lead tin selenide (Pb5Sn2Se7) in C2/m, substitutional nitrogen on the selenium site (site 4 of 4), 1 out of 14 / GAM (remark: doubtful: the cells may differ in a second way, such as a distortion that only some of them made, so their differences needn't come from the stated change) / energy of substitution 3.4 eV
hafnium silicide (Hf5Si3) in P63/mcm, substitutional germanium on the silicon site, 1 out of 18 / r²SCAN / energy of substitution 0.1 eV
tantalum tungsten molybdenum sulfide (TaW2MoS8) in Cm, substitutional selenium on the sulfur site (site 1 of 8), 1 out of 32 / rVV10 (remark: doubtful: it relaxed to a cell whose proportions differ from the given one's by over 8%) / energy of substitution 0.6 eV
spinel Ga2ZnO4, substitutional tungsten on the zinc site, 1 out of 4 / BEEF-vdW (remark: doubtful: it includes the strain energy of another functional's geometry) / energy of substitution 5.5 eV
intermetallic Y4Pd2Ag in R-3m, substitutional cadmium on the palladium site, 1 out of 8 / PET-OMat-S (machine-learned potential) / energy of substitution 1.3 eV
titanium cobalt germanide (TiCoGe) in Pnma, substitutional aluminum on the germanium site, 1 out of 8 / LDA (remark: doubtful: it includes the strain energy of another functional's geometry) / energy of substitution 0.8 eV
titanium niobium gallium antimonide (Ti7Nb3Ga3Sb3) in P-62m, substitutional lead on the antimony site, 1 out of 6 / HSE (remark: doubtful: it includes the strain energy of another functional's geometry) / energy of substitution 1.5 eV
stannite-type HgCu2GeS4, substitutional phosphorus on the mercury site, 1 out of 4 / r²SCAN / energy of substitution 2.0 eV